We ran r2SCAN+D3(BJ)-ATM on Se_As in Al1 As1 B3 P3 (Pm) (1 out of 8) and found that its substitution energy E_sub is 1.2 eV.

When N_O in La5 O1 Si3 (Fmmm) (1 out of 4) is calculated with SevenNet-0 (machine-learned potential), the substitution energy E_sub is 3.0 eV.

When I substituting for Br (site 1 of 2) in Sc4BBr3Cl2 (P-1) (1 in 9) is calculated with DFT (LDA) (remark: doubtful: it includes the strain energy of another functional's geometry), the substitution energy E_sub is 0.9 eV.

We ran DFT-HSE06 on P_Se in ordered GeSe0.25Te0.75 (Cm) (1 out of 4) (remark: doubtful: it includes the strain energy of another functional's geometry) and found that its substitution energy E_sub is 1.1 eV.

We ran PET-OMat-S (machine-learned potential) on Pt_Pd in Ag3 Ba4 Pd1 (Pmm2) (1 out of 4) and found that its substitution energy E_sub is -0.4 eV.

When Bi substituting for P in chalcopyrite ZnSnP2 (I-42d) (1 in 16) is calculated with DFT-PBEsol, the substitution energy E_sub is 1.1 eV.

We ran SCAN+rVV10 on Cl substituting for S in Cu2ZnSnSSe3 (P1) (1 in 4) (remark: doubtful: it includes the strain energy of another functional's geometry) and found that its substitution energy E_sub is 0.4 eV.

We ran r2SCAN+rVV10 on Fe substituting for Ru in SrRu2O6 (P-31m) (1 in 6) (remark: doubtful: it includes the strain energy of another functional's geometry) and found that its substitution energy E_sub is -2.9 eV.

When Sn_Ga in Cu1 Ga1 O8 W2 (C2/c) (1 out of 4) is calculated with DFT (LDA) (remark: doubtful: it includes the strain energy of another functional's geometry), the substitution energy E_sub is 1.8 eV.

When Si_Al (12-fold site) in Al6 Pd5 (C2/m) (1 out of 30) is calculated with PET-OMat-S (machine-learned potential), the substitution energy E_sub is 0.9 eV.

When Cd substituting for Ni in Ni3Si (Pm-3m) (1 in 24) is calculated with r2SCAN+rVV10, the substitution energy E_sub is 2.2 eV.

When Hf_Y (8-fold site) in Mn5Si3-type Y5Si3 (1 out of 20) is calculated with PET-OMAD-S (machine-learned potential), the substitution energy E_sub is 0.3 eV.